DFT results

crystal & symmetry & case & functional & remark & result \\
\hline
TiPdZn2 & F-43m & Cu substituting for Pd, 1 in 8 & HSEsol & - & average DOS within approximately ±0.4 eV of the Fermi level 0.303 states/eV per atom \\
LaY3Po4 & Pm-3m & selenium-for-polonium substitution (Se_Po) (next to 2 La and 4 Y), substitution level 1/16 & r²SCAN & - & average DOS within approximately ±0.4 eV of the Fermi level 0.658 states/eV per atom \\
Ba2WAlO6 & Fm-3m & - & MS1 & - & average DOS within approximately ±0.4 eV of the Fermi level 0.454 states/eV per atom \\
gamma-titanium aluminide & P4/mmm & cadmium-for-aluminum substitution (Cd_Al), substitution level 1/16 & TM & - & average DOS within approximately ±0.4 eV of the Fermi level 0.900 states/eV per atom \\
Sc4TiAl3 & P4/mmm & hafnium-for-scandium substitution (Hf_Sc), substitution level 1/16 & r²SCAN & - & average DOS within approximately ±0.4 eV of the Fermi level 0.495 states/eV per atom; spin polarization near the Fermi level -3.94 %; net μ_spin per cell 14.13 Bohr magnetons; largest atomic spin magnetic moment 1.953 Bohr magnetons \\
Ni6InSn & P-6m2 & palladium-for-nickel substitution (Pd_Ni) (site 2 of 2), substitution level 1/18 & HSE & - & average DOS within approximately ±0.4 eV of the Fermi level 0.529 states/eV per atom \\
AgInBi & F-43m & neutral Bi vacancy, 24-atom cell & optB88-vdW & - & average DOS within approximately ±0.4 eV of the Fermi level 0.506 states/eV per atom \\
perovskite potassium iron(II) fluoride & - & oxygen-for-fluorine substitution (O_F), 16.7% O-doped & AM05 & - & average DOS within approximately ±0.4 eV of the Fermi level 0.492 states/eV per atom; spin polarization near the Fermi level -84.05 %; net μ_spin per cell 8.895 Bohr magnetons; largest atomic spin magnetic moment 3.437 Bohr magnetons \\
Ta2NbCr5N4 & P4mm & neutral chromium monovacancy (V_Cr) (site 3 of 5), 48-atom host supercell & GGA-PBEsol & doubtful & average DOS within approximately ±0.4 eV of the Fermi level 0.485 states/eV per atom; spin polarization near the Fermi level 11.62 %; net μ_spin per cell 9.085 Bohr magnetons; largest atomic spin magnetic moment 2.000 Bohr magnetons \\
Zr5Pb3O & P63/mcm & neutral zirconium monovacancy (V_Zr) (17-fold site), 36-atom host supercell & r2SCAN-L & - & average DOS within approximately ±0.4 eV of the Fermi level 0.545 states/eV per atom \\
ZrTiSn2S8 & P2/m & Cl substituting for S (next to 2 Sn and 1 Ti), 1 in 16 & rVV10 & - & average DOS within approximately ±0.4 eV of the Fermi level 0.179 states/eV per atom \\
Ag2Au6Ga2Sb & Cm & - & LDA & - & average DOS within approximately ±0.4 eV of the Fermi level 0.301 states/eV per atom \\
Ta6MoW4Co & Imm2 & - & GGA-PBEsol & - & average DOS within approximately ±0.4 eV of the Fermi level 0.645 states/eV per atom; isotropic shear modulus μ (Hill approximation) 105.4 GPa; Young's modulus E in the Hill approximation 277.9 GPa; highest Γ-point phonon frequency of the simulation cell 232.7 cm-1; mixing enthalpy with respect to Immm Ta6Mo5Co and Immm Ta6W5Co 2.730 meV per atom; Poisson's ratio from the Hill-averaged bulk and shear moduli 0.318 \\
Rh3In & I4/mmm & nickel-for-rhodium substitution (Ni_Rh) (site 2 of 2), 16.7% Ni-doped & LDA & - & average DOS within approximately ±0.4 eV of the Fermi level 1.146 states/eV per atom \\
ordered Sn3SbTe0.5Se1.5 & P-1 & - & r2SCAN+SOC & - & average DOS within approximately ±0.4 eV of the Fermi level 0.450 states/eV per atom \\
MgSc2InN & P4/mmm & - & GGA-PBEsol & - & average DOS within approximately ±0.4 eV of the Fermi level 0.273 states/eV per atom \\
Pd3Au4Cu & C2/m & neutral Pd vacancy (next to 8 Au and 4 Pd), 32-atom cell & vdW-DF-cx & doubtful: the average over energy may be far from the value at the Fermi level itself, and can even change the other way & average DOS within approximately ±0.4 eV of the Fermi level 0.483 states/eV per atom \\
Au5Ag2In6Sb2 & P1 & - & r2SCAN-L & - & average DOS within approximately ±0.4 eV of the Fermi level 0.313 states/eV per atom \\
YRu3AlSn & P-6m2 & - & GGA-PBEsol & - & average DOS within approximately ±0.4 eV of the Fermi level 1.149 states/eV per atom \\
tantalum diboride & P-3m1 & rhenium-for-tantalum substitution (Re_Ta), substitution level 1/18 & GGA-PBEsol & - & average DOS within approximately ±0.4 eV of the Fermi level 0.339 states/eV per atom \\
TiNb2WC2 & Pm & - & HISS & - & average DOS within approximately ±0.4 eV of the Fermi level 0.275 states/eV per atom \\
A15 trimolybdenum silicide & Pm-3n & - & LDA+SOC & - & average DOS within approximately ±0.4 eV of the Fermi level 0.497 states/eV per atom \\
palladium monotelluride & R3m & neutral palladium self-interstitial (Pd_i), 30-atom host supercell & HSE & - & average DOS within approximately ±0.4 eV of the Fermi level 0.363 states/eV per atom \\
Ba2PtPdGa6 & R-3m & neutral platinum monovacancy (V_Pt), 40-atom host supercell & rev-vdW-DF2 & - & average DOS within approximately ±0.4 eV of the Fermi level 0.369 states/eV per atom \\